One He atom in amorphous Sc2O3 network (at one cell's bottleneck, in a ring of 4 Sc and 4 O atoms, centred 1.51 Å from the nearest atom of the undisturbed glass, closest contact He to Sc 2.15 Å) was studied in transition-state theory on r2SCAN+rVV10 (remark: not checked against measurements; a learned potential made the glass; bonds of the glass change; a lower path may be missing; uncertain by an order of magnitude or more; a real film may be far more permeable), where its log10 of that cell's dilute-gas permeability in mol/(m s Pa) at 25 °C equals -45.2, its log10 of that cell's dilute-gas permeability in mol/(m s Pa) at 200 °C equals -33.4 and its log10 of that cell's dilute-gas permeability in mol/(m s Pa) at 400 °C equals -27.4.
Within transition-state theory on r2SCAN on r2SCAN+rVV10 geometries, one Ar atom in amorphous WO3 network (remark: not checked against measurements; a learned potential made the glass; its cells are open ones, with large voids; may hold only below about 10^5 Pa; uncertain by an order of magnitude or more; a real film may be far more permeable; in some cells one of the path's saddles is unconfirmed, so the barrier may be too low, or a lower path may be missing, or the top is approximate, as no saddle converged) is found to have a log10 of the permeation coefficient in mol/(m·s·Pa) (low-pressure limit, 25 °C, median of 3 cells) of -14.2.
Within transition-state theory on rev-vdW-DF2 on r2SCAN+rVV10 geometries, one H2O molecule in amorphous CaMgSi2O6 (remark: not checked against measurements; a learned potential made the glass; may hold only below about 10^-7 Pa; for the intact gas, which may also react with the glass; uncertain by an order of magnitude or more; a real film may be far more permeable; in some cells the gas reacts beyond the saddle, or a lower path may be missing, or one of the path's saddles is unconfirmed, so the barrier may be too low) is found to have a log10 of the permeation coefficient in mol/(m·s·Pa) (low-pressure limit, 25 °C, median of 5 cells) of -26.7.